manganese nickel arsenide MnNiAs [No. 189] | r²SCAN | density 7.64 g/cc
magnesium indium selenide (MgIn2Se4) [No. 11] | r²SCAN | V/N 28.2 Å³ per atom
Ba2HgAs2 [Cmce] | r2SCAN with spin-orbit coupling | valence-band-edge spin splitting calculated with r²SCAN 0.000 meV | r2SCAN Rashba coefficient αR at the valence band maximum 0.00 eV Å | spin splitting at the bottom of the conduction band with the r2SCAN meta-GGA 0.000 meV | Rashba parameter at the conduction band minimum (r2SCAN) 0.00 eV Å | r2SCAN VBM valley splitting 0.000 meV
Na5InS4 [Pmn21] | r²SCAN | V/N 24.3 Å³ per atom